First-principles data

Au3Ge2 (space group P-1), (010) surface, 21.0 Å film / vdW-DF3-opt2 / DOS near E_F (about ±0.2 eV): 0.368 states/eV per atom